1. ScIn₃O₆ (scandium indium oxide) (space group Pmn2₁, no. 31): r²SCAN+D3(BJ)-ATM effective mass of electrons 0.24 m_0
2. ScGaAlN₃ (scandium gallium aluminum nitride) (space group P3̄m1, no. 164): r²SCAN+SOC effective mass of electrons 0.43 m_0
3. Sr₄S₃Se (space group Pm3̄m, no. 221): SCAN+rVV10 effective mass of electrons 0.40 m_0
4. Na₂LiRhH₆ (sodium lithium rhodium hydride) (space group P3̄m1, no. 164): AM05 effective mass of electrons 0.57 m_0
5. Li₂InYSe₄ (lithium indium yttrium selenide) (space group P2/m, no. 10): r²SCAN effective mass of electrons 0.40 m_0
6. Al₅P₂AsBi₂ (space group I4̄m2, no. 119): mBEEF effective mass of electrons 0.25 m_0
7. MgAg₂SiSe₄ (space group I4̄2m, no. 121): TM effective mass of electrons 0.15 m_0
8. InSi₂HS (space group P3m1, no. 156): rev-vdW-DF2 effective mass of electrons 0.25 m_0
9. TlPbGaCl₆ (thallium lead gallium chloride) (space group P3, no. 143): GGA-PBEsol effective mass of electrons 0.80 m_0
10. Au₂AsPS₈ (space group C2, no. 5): r²SCAN effective mass of electrons 1.09 m_0
11. BiAsTe₃ (space group P2₁/m, no. 11): BLYP+D3 effective mass of electrons 0.15 m_0
12. In5AlP4As2 (space group P3m1): mTASK effective mass of electrons 0.13 m_0
13. Sr₂SCl₂ (space group P3̄m1, no. 164): HSE06+D3(BJ) effective mass of electrons 0.54 m_0
14. CSi₉ (space group I4̄, no. 82): r²SCAN (remark: doubtful) effective mass of electrons 0.27 m_0
15. Rb₃InI₄ (rubidium indium iodide) (space group Cmmm, no. 65): r²SCAN effective mass of electrons 0.55 m_0
16. Sr₂Li₂AsPO₈ (space group Amm2, no. 38): GGA-PBEsol effective mass of electrons 0.56 m_0
17. AgRhS₂ (silver rhodium sulfide) (space group P3m1, no. 156): r²SCAN effective mass of electrons 0.31 m_0
18. Y₃SeS₂F₃ (space group R32, no. 155): HSE effective mass of electrons 0.34 m_0
19. HfSn₂SiO₈ (space group Cmm2, no. 35): r²SCAN effective mass of electrons 0.34 m_0
20. La₃Si₂N₃O₄ (space group I4̄m2, no. 119): HSE effective mass of electrons 0.44 m_0
21. CdCu₂GeTeSe₃ (space group Cm, no. 8): HSE effective mass of electrons 0.09 m_0
22. BaAgBiSeS₂ (space group Pm, no. 6): HISS effective mass of electrons 0.35 m_0
23. Cs₅K₃S₂Se₂ (space group Cm, no. 8): AM05 effective mass of electrons 0.35 m_0
24. Rb₂SeBr₄I₂ (space group C2/m, no. 12): GGA-PBEsol effective mass of electrons 0.31 m_0
25. SnGe₂Br₆ (space group C2/m, no. 12): r²SCAN+rVV10 effective mass of electrons 0.40 m_0
26. Cd2HgMg2S5 (space group R3m): GGA-PBEsol effective mass of electrons 0.14 m_0
27. KLiGeF₆ (space group P312, no. 149): DFT-LDA effective mass of electrons 0.70 m_0
28. HgIn₄As₄Te (space group R3m, no. 160): HISS effective mass of electrons 0.03 m_0
29. SiGe₃S₈ (space group I4̄2m, no. 121): GLLB-SC effective mass of electrons 0.34 m_0
30. Pb2CaMoO6 (space group C2/m): revTPSS effective mass of electrons 0.77 m_0
31. Cs₂RbKCl₄ (cesium rubidium potassium chloride) (space group P2/m, no. 10): GGA-PBEsol effective mass of electrons 0.41 m_0
32. BaPbHf₂O₆ (barium lead hafnium oxide) (space group Imm2, no. 44): GGA-PBEsol effective mass of electrons 0.41 m_0